Computed values

crystal	symmetry	functional	remark	result
tetragonal Ag2 Cd1 Ge1 Se4	I$\bar{4}$	r2SCAN+D3(BJ)-ATM	doubtful	mean high-frequency relative permittivity 8.468; mean long-wavelength refractive index 2.910
tetragonal barium copper oxide BaCu$_{2}$O$_{2}$	I4$_{1}$/amd	DFT (PBEsol)	doubtful	mean high-frequency relative permittivity 6.264; mean long-wavelength refractive index 2.503
rhombohedral rubidium hexachlorozirconate	R$\bar{3}$	DFT (PBEsol)	-	mean high-frequency relative permittivity 3.063; mean long-wavelength refractive index 1.750; birefringence n$_{∥}$ − n$_{⊥}$ relative to the optic axis 0.000
tetragonal cesium calcium chloride Cs$_{2}$CaCl$_{4}$	I4/mmm	DFT-LDA	-	mean high-frequency relative permittivity 2.641; mean long-wavelength refractive index 1.625; birefringence n$_{∥}$ − n$_{⊥}$ relative to the optic axis -0.001
triclinic Cd2 Mg2 S1 Se3	P1	r2SCAN+D4	-	mean high-frequency relative permittivity 5.470; mean long-wavelength refractive index 2.339
rhombohedral Cl3 Ge1 Na1	R3c	BLYP	doubtful	mean high-frequency relative permittivity 2.796; mean long-wavelength refractive index 1.672; birefringence n$_{∥}$ − n$_{⊥}$ relative to the optic axis -0.028
Ba2Al3GaTe8	P-42m	DFT (PBEsol)	doubtful	mean high-frequency relative permittivity 7.781; mean long-wavelength refractive index 2.789
YScS4	P-1	DFT (PBEsol)	-	mean high-frequency relative permittivity 8.333; mean long-wavelength refractive index 2.887